{"compound": "trigonal Sc2ZrCo3", "space_group": "P-3m1, #164", "method": "r2SCAN", "nearest-neighbour Zr–Co distance [Å]": 2.69, "nearest-neighbour Sc–Co distance [Å]": 2.71}
{"compound": "Mg4Au5Ge", "space_group": "P4/mmm", "method": "r2SCAN", "nearest-neighbour Mg–Au distance [Å]": 2.81, "nearest-neighbour Au–Ge distance [Å]": 2.86}
{"compound": "monoclinic Ca3Au4P2", "space_group": "C2/m, #12", "method": "r2SCAN", "nearest-neighbour Au–P distance [Å]": 2.44, "nearest-neighbour Ca–Au distance [Å]": 3.09, "nearest-neighbour Ca–P distance [Å]": 3.09}
{"compound": "triclinic C6H8O4", "space_group": "P-1, #2", "method": "r2SCAN+rVV10", "nearest-neighbour C–H distance [Å]": 1.08, "nearest-neighbour C–O distance [Å]": 1.21}
{"compound": "monoclinic Bi2MoO4(TeO3)2", "space_group": "C2/c, #15", "method": "r2SCAN+rVV10", "nearest-neighbour Mo–O distance [Å]": 1.75, "nearest-neighbour Te–O distance [Å]": 1.88, "nearest-neighbour Bi–O distance [Å]": 2.26}
{"compound": "monoclinic SrAl2SiS6", "space_group": "C2/c, #15", "method": "r2SCAN+rVV10", "nearest-neighbour Si–S distance [Å]": 2.12, "nearest-neighbour Al–S distance [Å]": 2.22, "nearest-neighbour Sr–S distance [Å]": 2.96}
{"compound": "La4Pd12In", "space_group": "Im-3m", "method": "r2SCAN", "nearest-neighbour Pd–In distance [Å]": 2.64, "nearest-neighbour Pd–Pd distance [Å]": 2.76, "nearest-neighbour La–Pd distance [Å]": 3.07}
{"compound": "Li2YNpF8", "space_group": "I-4", "method": "r2SCAN", "nearest-neighbour Li–F distance [Å]": 1.89, "nearest-neighbour Y–F distance [Å]": 2.25, "nearest-neighbour Np–F distance [Å]": 2.37}